Calculations on Zr₄RuCu₃ in P4/mmm with DFT (r2SCAN) yield a C_abs/V of a small sphere in water (400–700 nm) of 20 μm²/μm³ and a C_abs/V of a small sphere in water (700–1350 nm) of 5.0 μm²/μm³.